Simulation summary

| Crystal | Symmetry | System | Theory | Remark | Calculated band gap [eV] | experimental value |
|---|---|---|---|---|---|---|
| Ir3Pt4 intermetallic | Imm2 | fixed Ir3Co4 cell | HSE06 | - | 0.00 | - |
| IMgNiP | Pmm2 | - | LDA | - | 0.00 | - |
| hafnium niobium sulfide HfNbS4 | P-3m1 | +0.8% [1-100] uniaxial strain | HISS | - | 0.00 | - |
| Co2Pt2NiAl intermetallic | C2/m | +3% [001] uniaxial strain | GGA-PBEsol | - | 0.00 | - |
| BaSiH6 | Fm-3m | - | LDA+SOC | - | 1.58 | - |
| Cd4OS3 | Pmn2_1 | uniaxial ε_[100] = +3%, ε⊥ = 0 | LC-ωPBE | - | 6.69 | - |
| stannite-type Cu2HgSiTe4 | - | +1% [100] uniaxial strain | HSE06 | - | 0.82 | - |
| indium antimonate | Cmcm | - | HSE06 | - | 2.63 | - |
| Cu2GeHgSeTe3 | Cm | +2.4% equibiaxial strain in (001), other strain components zero | HSE06 | doubtful | 0.23 | - |
| Nb3Ta2Mo4 intermetallic | P-3m1 | - | HSE06 | - | 0.00 | - |
| Fe7Ni3 | C2/m | +2% uniaxial strain along [001], other dimensions held | HSE06 | - | 0.00 | - |
| titanium cobalt iridium arsenide Ti4Co3IrAs4 | P-43m | - | WC | - | 0.99 | - |
| CoPt6In intermetallic | P4/mmm | biaxially strained by -1% in the (001) plane | GGA-PBEsol | not the ground state | 0.00 | - |
| xenon | Im-3m | P = 1.5 GPa | r²SCAN+D3(BJ) | - | 7.08 | Xe (solid, Fm-3m) at ambient pressure: band gap = 9.33 eV |
| indium aluminum phosphide In7AlP8 | Amm2 | - | GGA-PBEsol | - | 0.83 | - |
| CsLaS2 | P63/mmc | - | HSE06 | - | 3.43 | - |
| Ge2O8SiSn | Pmmm | +1% [001] uniaxial strain | HSE06 | - | 3.48 | - |
| silver orthovanadate | P-43m | - | HSE12s | - | 1.94 | - |
| rhenium cobalt germanide ReCoGe | P-62m | fixed MnCoGe cell | LDA | - | 0.00 | - |
| RuRhNiAg intermetallic | Cmm2 | - | PBEsol+DMFT | - | 0.00 | - |
| CdMgSe2 | Cmc21 | - | MVS | - | 1.92 | - |
| C8H10N14O4 | P-1 | +2% equibiaxial strain in (001), other strain components zero | PBEsol0 | - | 3.93 | - |
| TiNi5Cu2 intermetallic | I4/mmm | +1.6% equibiaxial strain in (001), other strain components zero | GAM | - | 0.00 | - |
| Ge3SnSe2Te2 | P4mm | -0.8% uniaxial strain along [110] | HSE06 | - | 0.52 | - |